Simulation summary

Cd₄MgSe₂Te₃ (Imm2, orthorhombic) by PBEsol (remark: without LO-TO splitting) → highest optical phonon frequency at Γ 279 1/cm
molybdenum diphosphide (Cmc2₁, orthorhombic) by r2SCAN (remark: without LO-TO splitting) → highest optical phonon frequency at Γ 536 1/cm
A15 vanadium-gallium, +3% biaxial strain in the (001) plane, other dimensions held by PBEsol (remark: without LO-TO splitting) → highest optical phonon frequency at Γ 241 1/cm
HfPt₂Au (I4/mmm, tetragonal), +0.5% biaxial strain in the (001) plane by r2SCAN (remark: without LO-TO splitting) → highest optical phonon frequency at Γ 147 1/cm
MgAg₂SnSe₄ (I4̄2m, tetragonal), +1% biaxial strain in the (100) plane by r2SCAN (remark: without LO-TO splitting) → highest optical phonon frequency at Γ 281 1/cm
Al3PAs2 (Imm2), at 8 GPa by r2SCAN (remark: without LO-TO splitting) → highest optical phonon frequency at Γ 473 1/cm
Ca2Cu2PAs (P-6m2) by HSE06 (remark: without LO-TO splitting) → highest optical phonon frequency at Γ 261 1/cm
ordered HgSe₀.₅Te₀.₅ (P3m1, trigonal), +0.75% uniaxial strain along [1-100] by PBEsol (remark: without LO-TO splitting) → highest optical phonon frequency at Γ 166 1/cm